Simulation summary

We ran r2SCAN meta-GGA on the wurtzite-derived Zn2SbN3 (001) surface (remark: may be polar) and found that its surface energy per unit area is 1.4 J/m².

When the monoclinic Zn4GeS6 (010) surface (#9) is calculated with r2SCAN meta-GGA, the surface energy per unit area is 0.4 J/m².

We ran r²SCAN+rVV10 on the monoclinic Al2Cd2Te5 (22-3) surface (#5) and found that its surface energy per unit area is 0.5 J/m².

When the hexagonal La2O3 (0001) surface (#164) is calculated with r²SCAN+rVV10, the surface energy per unit area is 1.0 J/m².

When the (0001) surface of PtTi14As7Te14 (R-3) is calculated with r2SCAN meta-GGA, the surface energy per unit area is 0.1 J/m².

We ran r2SCAN meta-GGA on the trigonal Ca2SrP2 (01-11) surface (#164) (remark: perhaps lowered by a distortion) and found that its surface energy per unit area is 0.7 J/m².

We ran r²SCAN+rVV10 on the orthorhombic Sr3SiO (001) surface (#62) and found that its surface energy per unit area is 0.8 J/m².

When the orthorhombic In5Zn2Rh5 (010) surface (#31) is calculated with r²SCAN+rVV10, the surface energy per unit area is 1.1 J/m².

When the monoclinic Na6B2O7 (10-2) surface (#4) is calculated with r2SCAN meta-GGA, the surface energy per unit area is 0.5 J/m².

We ran r2SCAN meta-GGA on the orthorhombic VHfSi2 (001) surface (#55) and found that its surface energy per unit area is 1.9 J/m².

When the monoclinic In2La4Se7 (001) surface (#11) is calculated with r²SCAN+rVV10, the surface energy per unit area is 0.1 J/m².

We ran r2SCAN meta-GGA on the triclinic Ga5Hg4KS12 (110) surface (#1) (remark: perhaps lowered by a distortion) and found that its surface energy per unit area is 0.4 J/m².

We ran r2SCAN meta-GGA on the orthorhombic Cu2GeTe3 (011) surface (#44) and found that its surface energy per unit area is 0.4 J/m².

We ran DFT (PBEsol) on the rhombohedral TaCuO3 (10-10) surface (#167) and found that its surface energy per unit area is 0.6 J/m².

When the orthorhombic ZnK2S2 (010) surface (#72) is calculated with r2SCAN meta-GGA, the surface energy per unit area is 0.2 J/m².

We ran r²SCAN+rVV10 on the tetragonal In3TlP4 (102) surface (#121) and found that its surface energy per unit area is 0.8 J/m².

We ran r2SCAN meta-GGA on the monoclinic Cu2SiS3 (010) surface and found that its surface energy per unit area is 0.5 J/m².

When the hexagonal Hf3GeN2 (10-12) surface (#194) is calculated with r2SCAN meta-GGA, the surface energy per unit area is 1.8 J/m².

We ran r2SCAN meta-GGA on the orthorhombic NbLaO3 (110) surface (#62) (remark: perhaps lowered by a distortion) and found that its surface energy per unit area is 1.0 J/m².

We ran r²SCAN+rVV10 on the trigonal Ga11TlSb12 (01-12) surface (#156) and found that its surface energy per unit area is 0.7 J/m².

When the hexagonal NbAlBa2O6 (10-11) surface (#194) is calculated with r2SCAN meta-GGA, the surface energy per unit area is 1.3 J/m².

We ran r2SCAN meta-GGA on the (221) surface of NiGe2 (Cmce) (no spin) and found that its surface energy per unit area is 0.9 J/m².

We ran r²SCAN+rVV10 on the (0001) surface of Ti2Bi2N (R-3m) and found that its surface energy per unit area is 0.2 J/m².

We ran r2SCAN meta-GGA on the trigonal Ti2Hf2Au2N3 (0001) surface (#164) and found that its surface energy per unit area is 1.0 J/m².